CoMn3B2 (Fmm2) (on the lattice of PdMn3B2) was studied in r2SCAN meta-GGA, where its lowest Γ-point phonon frequency excluding acoustic modes (imaginary reported as negative) equals -244.0 cm^-1.

Be2Zn (Fd-3m) was studied in HSE06 hybrid DFT, where its V/N equals 10.0 A^3/atom.